{"compound": "a-Si0.455C0.545:H (23 at.% H, 2.383 g/cc)", "method": "r2SCAN with HSE06's shift", "remark": "a learned potential made the glass; this method failed a lab check: refractive index", "refractive index at a wavelength of 633 nm": 2.470}
{"compound": "a-In0.51Ge0.22Si0.14Zn0.13Ox", "method": "r2SCAN with HSE06's shift", "remark": "a learned potential made the glass", "refractive index at a wavelength of 633 nm": 1.926}
{"compound": "a-Si:H (37 at.% H, 1.832 g/cc)", "method": "r2SCAN with HSE06's shift", "remark": "a learned potential made the glass; this method failed a lab check: refractive index", "refractive index at a wavelength of 633 nm": 3.113}
{"compound": "amorphous Sn45In42Zn13 oxide", "method": "r2SCAN with HSE06's shift", "remark": "a learned potential made the glass", "refractive index at a wavelength of 633 nm": 2.115}
{"compound": "a-Sn0.54Ga0.36Zn0.1Ox", "method": "r2SCAN with HSE06's shift", "remark": "a learned potential made the glass", "refractive index at a wavelength of 633 nm": 2.017}
{"compound": "amorphous Zn54Si30Sn16 oxide", "method": "r2SCAN with HSE06's shift", "remark": "a learned potential made the glass", "refractive index at a wavelength of 633 nm": 1.818}
{"compound": "a-Hf0.3Zn0.27Sn0.25Ga0.18Ox", "method": "r2SCAN with HSE06's shift", "remark": "a learned potential made the glass", "refractive index at a wavelength of 633 nm": 2.014}
{"compound": "a-SiH (2.073 g/cc)", "method": "r2SCAN with HSE06's shift", "remark": "a learned potential made the glass; this method failed a lab check: refractive index", "refractive index at a wavelength of 633 nm": 3.246}
{"compound": "a-Sn0.42In0.27Al0.25Ga0.06Ox", "method": "r2SCAN with HSE06's shift", "remark": "a learned potential made the glass", "refractive index at a wavelength of 633 nm": 1.987}
{"compound": "a-B0.683N0.317:H (40 at.% H, 2.139 g/cc)", "method": "r2SCAN with HSE06's shift", "remark": "a learned potential made the glass; this method failed a lab check: refractive index", "refractive index at a wavelength of 633 nm": 2.232}
{"compound": "a-InGeZnOx (In:Ge:Zn = 81:13:6)", "method": "r2SCAN with HSE06's shift", "remark": "a learned potential made the glass", "refractive index at a wavelength of 633 nm": 2.106}
{"compound": "amorphous indium tin oxide (In0.6Sn0.4O1.7)", "method": "r2SCAN with HSE06's shift", "remark": "a learned potential made the glass", "refractive index at a wavelength of 633 nm": 2.118}
{"compound": "a-B0.61Zn0.39Ox", "method": "r2SCAN with HSE06's shift", "remark": "a learned potential made the glass", "refractive index at a wavelength of 633 nm": 1.653}
{"compound": "amorphous In53Sn47 oxide", "method": "r2SCAN with HSE06's shift", "remark": "a learned potential made the glass", "refractive index at a wavelength of 633 nm": 2.110}
{"compound": "amorphous Sn68In21Zn11 oxide", "method": "r2SCAN with HSE06's shift", "remark": "a learned potential made the glass", "refractive index at a wavelength of 633 nm": 2.106}
{"compound": "amorphous In45Ge30Sn25 oxide", "method": "r2SCAN with HSE06's shift", "remark": "a learned potential made the glass", "refractive index at a wavelength of 633 nm": 2.014}
{"compound": "a-In-Zn-Sn-O (cation ratio In:Zn:Sn = 81:11:8)", "method": "r2SCAN with HSE06's shift", "remark": "a learned potential made the glass", "refractive index at a wavelength of 633 nm": 2.143}
{"compound": "a-Zn0.5Sn0.29Ga0.21Ox", "method": "r2SCAN with HSE06's shift", "remark": "a learned potential made the glass", "refractive index at a wavelength of 633 nm": 2.016}
{"compound": "a-In-Sn-O (cation ratio In:Sn = 88:12)", "method": "r2SCAN with HSE06's shift", "remark": "a learned potential made the glass", "refractive index at a wavelength of 633 nm": 2.153}
{"compound": "amorphous Si30Sn27Ga23In20 oxide", "method": "r2SCAN with HSE06's shift", "remark": "a learned potential made the glass", "refractive index at a wavelength of 633 nm": 1.862}
{"compound": "a-Sn0.52Al0.3In0.18Ox", "method": "r2SCAN with HSE06's shift", "remark": "a learned potential made the glass", "refractive index at a wavelength of 633 nm": 1.981}
{"compound": "a-In0.53Al0.21Zn0.16Sn0.1Ox", "method": "r2SCAN with HSE06's shift", "remark": "a learned potential made the glass", "refractive index at a wavelength of 633 nm": 2.023}
{"compound": "a-In0.64Ga0.18Ge0.18Ox", "method": "r2SCAN with HSE06's shift", "remark": "a learned potential made the glass", "refractive index at a wavelength of 633 nm": 2.033}
{"compound": "a-Sn0.69Ga0.15Si0.11Ge0.05Ox", "method": "r2SCAN with HSE06's shift", "remark": "a learned potential made the glass", "refractive index at a wavelength of 633 nm": 1.981}
{"compound": "a-Si:H (22 at.% H, 1.962 g/cc)", "method": "r2SCAN with HSE06's shift", "remark": "a learned potential made the glass; this method failed a lab check: refractive index", "refractive index at a wavelength of 633 nm": 3.582}
{"compound": "a-In0.65Zn0.18Ga0.11Si0.06Ox", "method": "r2SCAN with HSE06's shift", "remark": "a learned potential made the glass", "refractive index at a wavelength of 633 nm": 2.073}
{"compound": "amorphous Zn57Mg20Ga14Al9 oxide", "method": "r2SCAN with HSE06's shift", "remark": "a learned potential made the glass", "refractive index at a wavelength of 633 nm": 1.891}
{"compound": "amorphous Zn50Sn21In20Hf9 oxide", "method": "r2SCAN with HSE06's shift", "remark": "a learned potential made the glass", "refractive index at a wavelength of 633 nm": 2.067}
{"compound": "a-Zn0.42In0.38Si0.2Ox", "method": "r2SCAN with HSE06's shift", "remark": "a learned potential made the glass", "refractive index at a wavelength of 633 nm": 1.937}
{"compound": "amorphous Si75P10B9La6 oxide", "method": "r2SCAN with HSE06's shift", "remark": "a learned potential made the glass", "refractive index at a wavelength of 633 nm": 1.499}
{"compound": "amorphous zinc indium gallium oxide (Zn0.65In0.2Ga0.15O1.175)", "method": "r2SCAN with HSE06's shift", "remark": "a learned potential made the glass", "refractive index at a wavelength of 633 nm": 2.072}
{"compound": "amorphous tin zirconium oxide (Zr/(Sn+Zr) = 0.21)", "method": "r2SCAN with HSE06's shift", "remark": "a learned potential made the glass", "refractive index at a wavelength of 633 nm": 2.094}